Simulation summary

With r2SCAN, we obtain for LiZr3Ir4 in I4/mmm an atomic volume of 16.6 Å^3/atom.

With r2SCAN+U, we obtain for NaNi(SO4)2 in P-3 an atomic volume of 11.8 Å^3/atom.

Calculations on Rb2CaTa2O7 in I4/mmm with r2SCAN yield an atomic volume of 14.8 Å^3/atom.

With r2SCAN, we obtain for Zr2Zn3Al in Fmmm an atomic volume of 17.2 Å^3/atom.

Calculations on Mg4Rh5Zn in P4/mmm with r2SCAN yield an atomic volume of 14.5 Å^3/atom.

With r2SCAN, we obtain for WCo5Ga4 in P4/mmm an atomic volume of 12.0 Å^3/atom.

With r2SCAN, we obtain for AcBO3 in Pnma an atomic volume of 13.5 Å^3/atom.

Calculations on HfMo2Al2 in P4/mbm with r2SCAN yield an atomic volume of 16.4 Å^3/atom.